With LDA, we obtain for the point defect V_Pd⁰ (next to 6 Ga and 3 U) in trigonal GaPdU in P31m, #157 (27-atom cell) a N(E) within ~0.4 eV of E_F of 2.060 states/eV per atom, a spin polarization P close to the Fermi level of 60.63 %, a total spin moment m_s of the cell of 18.46 μ_B and a largest local spin magnetic moment μ_spin of 1.881 μ_B.
With PBEsol, we obtain for the point defect Sn_Al in hexagonal Al₃Ge₂NiSr₃ in P6̄2m, #189 (5.56% Sn) a N(E) within ~0.4 eV of E_F of 0.430 states/eV per atom.
With MGGAC, we obtain for monoclinic ordered Ba₀.₅Ca₀.₅N₂ in C2, #5 a N(E) within ~0.4 eV of E_F of 0.467 states/eV per atom.
Calculations on the point defect Mn_W (next to 3 Mo, 4 Ta and 7 W) in rhombohedral MoTa₂W₄ in R3̄m, #166 (1 in 16) with r²SCAN+rVV10 yield a N(E) within ~0.4 eV of E_F of 0.393 states/eV per atom.
Calculations on a neutral In vacancy (13-fold site) in Pd5In6 in C2/m (33-atom cell) with HSE06 yield a N(E) within ~0.4 eV of E_F of 0.304 states/eV per atom.
Calculations on the point defect C_N (site 2 of 5) in rhombohedral Hf₃N₅TiZr in R3m, #160 (1 in 20) with PBEsol yield a N(E) within ~0.4 eV of E_F of 0.318 states/eV per atom.
With r²SCAN+SOC, we obtain for the point defect Al_Ga in trigonal GaLaPd in P31m, #157 (1 in 9) a N(E) within ~0.4 eV of E_F of 0.584 states/eV per atom.
Calculations on the point defect V_Hf⁰ (site 1 of 2) in tetragonal CaHf₃Pd₁₂ in P4/mmm, #123 (32-atom cell) with PBEsol yield a N(E) within ~0.4 eV of E_F of 0.661 states/eV per atom.